At the ωB97M-V/SMD//B3LYP-D4 level, the aqueous cleavage of the W-O bond of WO2(OH)-OWO2OH (a cluster model of WO3) by H3PO4 (1 further explicit water, etchant at 1 mol/L, a path on which the metal first binds the new group) (remark: this method missed its lab check; includes the metal's uptake of water; the metal may hold too few waters; forms with a further bridge, which can be much lower, were left out) shows an electronic energy change on forming the reactant complex from the isolated reactants of -83.2 kJ/mol, a ΔE‡_el (separated reactants → TS1, W-O bond formation) of -84.4 kJ/mol, a relative electronic energy of IM1 with the bond uncleaved and a new non-water group on the metal center (separated reactants as zero) of -104.9 kJ/mol, a ΔE‡_elec (separated reactants → TS2, W–O bond formation) of -96.9 kJ/mol, an electronic energy, with respect to the isolated reactants, of the second intermediate with the bond unbroken and a new group other than H2O bound to the metal centre of -100.7 kJ/mol and an electronic energy of the third transition state (W–O bond breaking) with respect to the separated reactants of -61.0 kJ/mol. According to r2SCAN molecular dynamics, one impact of a neutral 25 eV Ar atom on HCl-dosed β-Si$_{3}$N$_{4}$(0001) (2.7 nm⁻² HCl on 6.0 nm⁻² NH$_{2}$ and 6.0 nm⁻² NH) (perpendicular incidence, aimed 0.1 Å off the highest Si atom, path 1.66 Å from H (4.3 Å above the top) and 1.73 Å from N (3.3 Å above the top), substrate at 0 K, depths from the host's highest atom, positive downward, negative above) (remark: the total energy wasn't well conserved; one trajectory, not a mean) has a change in potential energy ΔU at t = 335.2 fs of 7.01 eV and a change in potential energy ΔU at t = 376 fs of 5.69 eV. At the r2SCAN+rVV10//rev-vdW-DF2 level, N$_{2}$H$_{4}$ adsorbate on Rh(211) predosed with 1.7 hfac per square nanometre (1.78 nm² cell, hfac: hexafluoroacetylacetonate) (remark: the same calculation in rev-vdW-DF2 missed its lab check on clean surfaces; the layer rearranges into a higher form than its reference, and a lower one may exist; the layer has a lower arrangement that the search missed; the search may have missed a lower arrangement of the layer; the slab's lower magnetic state isn't used; the clean surface's cell may differ in width) shows a change in E$_{ads}$ with respect to the pristine surface (positive = less strongly bound) of -0.67 eV. At the r2SCAN with semicore states level, an O atom (bonded to 3 In at 2.03 to 2.18 Å) in amorphous oxide of In and Zn in the atomic ratio 2:1 (defect-free quenched configuration #5) (remark: such values missed their lab check; a learned potential made the glass) shows a ¹⁷O QCC (C_Q) of 2.60 MHz. At the B3LYP-D4/C-PCM level, the second transition state in the aqueous cleavage of the Si-Ge bond of SiH2(GeH3)-GeH3 (a cluster model of SiGe) by OH⁻ (1 further explicit water, etchant at 1 mol/L, associative path; at this point: Si-Ge breaks) shows a Si–Ge distance to the leaving group of 2.824 angstrom and an absolute value of the imaginary frequency of 60 cm⁻¹. According to r2SCAN, an O atom (bonded to 1 In and 2 Zn; 3.81 Å from the defect) at an O vacancy (charge +2; the missing O was bonded to 2 In and 2 Zn; nearest metals In at 2.2 Å, Zn at 2.2 Å, In at 2.3 Å, Zn at 2.8 Å and Zn at 3.4 Å) in amorphous oxide of In and Zn in the atomic ratio 1:2 (remark: not checked against measurements; a learned potential made the glass; without the cell's charged background, about 0.2 eV higher per unit of positive charge; with the core hole its sign may differ) has an initial-state ΔBE(O 1s) vs. the O mean in the defect-free film of -0.24 eV and an initial-state oxygen 1s core-electron binding energy minus that of the same atom without the defect of 0.07 eV. According to LDA, SnSSe (S/Sn/Se, bottom to top) atop monolayer PtSe$_{2}$, AbC BaC stacking (site order bottom to top, uppercase = anion, coherently strained layers) (remark: not checked against measurements) has an energy of the valence band top measured from the vacuum level above of -5.569 eV and an E$_{C}$ − E$_{vac}$,top of -5.256 eV. At the transition-state theory with Eckart tunneling on PW6B95-D3(BJ)//ωB97X-D3(BJ) level, the gas-phase protolysis Sc(MeCp)3 + N2H4 → Sc(NH2NH)(MeCp)2 + MeCpH (MeCpH: 1-methylcyclopentadiene) (remark: the same calculation in ωB97M-V missed its lab check on rates) shows a log10 of the high-pressure-limit rate constant (cm³ molecule⁻¹ s⁻¹) at 100 °C of -18.9, a log10 of the high-pressure-limit rate constant (cm³ molecule⁻¹ s⁻¹) at 200 °C of -18.1, a log10 of the high-pressure-limit rate constant (cm³ molecule⁻¹ s⁻¹) at 300 °C of -17.6 and a log10 of the high-pressure-limit rate constant (cm³ molecule⁻¹ s⁻¹) at 400 °C of -17.1. According to HISS, an O vacancy holding one H in amorphous Sn-Zn oxide (Sn:Zn = 1:1) (remark: a learned potential made the glass; not checked against measurements) has a spread (1σ) over sites in the reaction energy per H of H$_{2}$ gas filling the vacancy, with charge 0 empty and +1 filled and the Fermi energy at the CBM of 0.46 eV and a spread (1σ) over sites in the reaction energy per H of H$_{2}$ gas filling the vacancy, with charge +2 empty and +1 filled and the Fermi energy at the CBM of 0.37 eV. According to r2SCAN, an extra cobalt atom in a bond-switched, ordinary-density glassy SiO$_{2}$ model (for q = +2, averaged over cells with only the lowest-energy site of each counted) (remark: the glass is a bond-switching model) has a QTAIM charge of Co of 1.42 e and a total spin moment M$_{tot}$ of 3 Bohr magnetons. At the LAK on r2SCAN geometries level, a Zn atom (bonded to 4 O at 1.95 to 2.00 Å) in amorphous Ga-Zn oxide (Ga:Zn = 1:5) (defect-free, quenched sample 3) (remark: such values missed their lab check; a learned potential made the glass) shows a ⁶⁷Zn quadrupolar coupling constant C_Q of -19.0 MHz. According to RPBE//r2SCAN+rVV10, CoSi$_{2}$(111) with Si–Co–Si trilayer termination and 3.6 O atoms nm⁻² adsorbed on the initially clean surface (surface unit cell of 1.10 nm²) (remark: a rebuilt layer, which a real surface needn't reach) has a work function of 5.14 eV and a change in work function from the unmodified surface of 0.09 eV. At the ωB97X-D3(BJ) level, the transition state for the gas-phase ligand-exchange reaction SiH$_{3}$Br + AlH$_{3}$ → SiH$_{4}$ + AlH$_{2}$Br (singlet-state reaction) shows a breaking Si–Br bond length of 2.52 angstrom, a bond order (Mayer) of the Si–Br bond undergoing cleavage of 0.62, a breaking Al–H bond length of 1.67 angstrom, a bond order (Mayer) of the Al–H bond undergoing cleavage of 0.46, a r(Si–H) for the bond being formed of 1.71 angstrom and a MBO(Si···H) for the bond being formed of 0.46. According to r2SCAN, an O atom (bonded to 1 Ga and 2 Zn; 1.59 Å from the defect) at interstitial H (charge -1; as a hydroxyl; nearest metals Zn at 2.3 Å, Zn at 2.5 Å, Zn at 2.5 Å, Zn at 2.6 Å and Ga at 2.9 Å) in In-Ga-Zn oxide (amorphous, 1:1:4 metal atomic ratio) (remark: such values missed their lab check; a learned potential made the glass; it may ionize in a larger cell; metals trap two of the electrons, and in HSE06 such forms are almost never as stable as charge +1; includes a lasting rearrangement of the glass) has a ¹⁷O QCC (C_Q) of -4.22 MHz and an asymmetry parameter η of the electric field gradient tensor of 0.56. At the r2SCAN level, cleavage through a sheet of Hf on Ru sites in the (0001) plane of Ru (P63/mmc) (3.95 Hf per nm² or 1 per 4 primitive cells of the plane, neutral cell, cut between atomic planes 2.13 Å apart) (remark: this method missed its lab check) shows a change in relaxed work of separation per Hf atom (bulk-to-surface segregation energy, negative if embrittling) of -0.68 eV and a relative change in relaxed cleavage energy compared with the pristine crystal of -7.5 %. At the r2SCAN level, ZrN (Fm-3m) (in uniaxial strain normal to (111), lateral lattice held) shows a small-strain constrained modulus of 431 GPa.